| Formula | Space group | Case | Method | Remark | Result |
|---|---|---|---|---|---|
| TlYbS2(10-14) | R-3m, no. 166 | top layer S, then TlYb | DFT-r2SCAN | - | outward displacement of the outermost S atoms relative to the slab centre -0.06 Å |
| LuBiO3(111) | C2/c, no. 15 | top layer half a plane of O, then Bi | DFT-r2SCAN | - | outward displacement of the outermost O atoms relative to the slab centre -0.13 Å |
| CaRhSn2(010) | Cmcm, no. 63 | top layer Ca, then 2 Sn | DFT-r2SCAN | - | outward displacement of the outermost Ca atoms relative to the slab centre -0.20 Å |
| Nb2Pd3S8(100) | Pbam, no. 55 | top layer S, then Pd, S, S, Nb and S | DFT-r2SCAN | - | outward displacement of the outermost S atoms relative to the slab centre 0.01 Å |
| Ti3VN4(110) | Cmmm, no. 65 | top layer half a plane of TiV, then 2 N | DFT-r2SCAN | - | outward displacement of the outermost Ti atoms relative to the slab centre -0.25 Å; outward displacement of the outermost V atoms relative to the slab centre -0.36 Å |
| SrLa2Ta2N6(001) | I4/mmm, no. 139 | top layer half a plane of Sr, then 2 N | DFT-r2SCAN | The ionisation energy lies outside the usual range, so it may be wrong | outward displacement of the outermost Sr atoms relative to the slab centre -0.30 Å |
| ScRh3Ga2 | P-3m1 | (0001) surface, ending in half a plane of Sc over Rh | DFT-r2SCAN | - | outward displacement of the outermost Sc atoms relative to the slab centre -0.18 Å |
| TlCl2(112) | I41/a, no. 88 | top layer Cl, then 2 Cl | r2SCAN+rVV10 | - | outward displacement of the outermost Cl atoms relative to the slab centre 0.02 Å |
| Cr6C2N(10-11) | P-31m, no. 162 | top layer Cr, then Cr and C | DFT-r2SCAN | - | outward displacement of the outermost Cr atoms relative to the slab centre 0.02 Å |
| Ca4IrO6 | R-3c | (11-20) surface, ending in Ca2O2 over Ca | DFT-r2SCAN | - | outward displacement of the outermost O atoms relative to the slab centre -0.07 Å; outward displacement of the outermost Ca atoms relative to the slab centre -0.29 Å |
| Fe(TeO3)F(011) | P21/c, no. 14 | top layer F, then F and TeO | r2SCAN+U | - | outward displacement of the outermost F atoms relative to the slab centre 0.47 Å |
| NiInGaF6(11-22) | P312, no. 149 | top layer F, then NiInGaF4 | r2SCAN+U | - | outward displacement of the outermost F atoms relative to the slab centre 0.12 Å |
| Cs2MoS4(001) | Pnma, no. 62 | top layer Cs, then 2 S | r2SCAN+rVV10 | - | outward displacement of the outermost Cs atoms relative to the slab centre 0.04 Å |
| CaPdTeO6(10-10) | P-31c, no. 163 | top layer Pd (out of PdTe), then half a plane of O, half a plane of O, Te (out of PdTe) and Ca2O4 | DFT-r2SCAN | - | outward displacement of the outermost Pd atoms relative to the slab centre -0.20 Å |
| skutterudite BaPt4Ge12(100) | - | top layer half a plane of Pt, then 4 Ge | DFT-r2SCAN | - | outward displacement of the outermost Pt atoms relative to the slab centre -1.05 Å |
| C15 PuRh2(110) | - | top layer half a plane of Rh, then PuRh, Rh, PuRh, Rh, PuRh, Rh and PuRh | DFT-r2SCAN | - | outward displacement of the outermost Rh atoms relative to the slab centre -0.35 Å |
| Ni2FeO2(BO3) | Pbam | (201) surface, ending in half a plane of Ni over 5 O | r2SCAN+U | - | outward displacement of the outermost Ni atoms relative to the slab centre -0.35 Å |
| Mg5Si2O8F2 | P21/c | (10-2) surface, ending in Mg over F and O | DFT-r2SCAN | - | outward displacement of the outermost Mg atoms relative to the slab centre -0.47 Å |
| Ti3WIr2(130) | Cmmm, no. 65 | top layer half a plane of Ti, then WIr2 | DFT-r2SCAN | - | outward displacement of the outermost Ti atoms relative to the slab centre -0.15 Å |
| Rb4B9S9(001) | P-1, no. 2 | top layer Rb, then S | DFT-r2SCAN | - | outward displacement of the outermost Rb atoms relative to the slab centre -0.10 Å |
| UPd2Ge2(103) | I4/mmm, no. 139 | top layer Pd, then Ge | DFT-r2SCAN | - | outward displacement of the outermost Pd atoms relative to the slab centre -0.49 Å |
| La3Ta2N6 | I4/mmm | (001) surface, ending in N over La | DFT-r2SCAN | - | outward displacement of the outermost N atoms relative to the slab centre -0.03 Å |
| Co3C | Pnma | (010) surface, ending in Co over CoC | DFT-r2SCAN | - | outward displacement of the outermost Co atoms relative to the slab centre -0.06 Å |
| α-cristobalite GeO2(100) | - | top layer GeO, then O | DFT-r2SCAN | - | outward displacement of the outermost Ge atoms relative to the slab centre -1.03 Å; outward displacement of the outermost O atoms relative to the slab centre -1.55 Å |